First-principles data

| Crystal | Space group | Functional | Minimum distance from Si to its nearest neighbors [Å] | Distance from Si to its farthest first-shell neighbor [Å] |
|---|---|---|---|---|
| TiPt2PdSi4 | Pm | r²SCAN | 2.412 | 2.739 |
| Zr₂Ti₂Hf₃Si₅ | C2 | r²SCAN | 2.667 | 3.637 |
| Ni2GeSi | P21/m | GGA-PBE | 2.287 | 2.413 |
| SnGeSi₂O₈ | Pm | GGA-PBEsol | 1.780 | 1.856 |
| HfTi3Si4 | Pm | GGA-PBE | 2.412 | 2.857 |
| WTi₃Si₄ | Pm | GGA-PBEsol | 2.386 | 2.721 |
| Si₄C₃Ge | Cm | GGA-PBEsol | 1.865 | 2.015 |
| W₃MoGe₂Si₆ | C2/m | r²SCAN | 2.593 | 2.677 |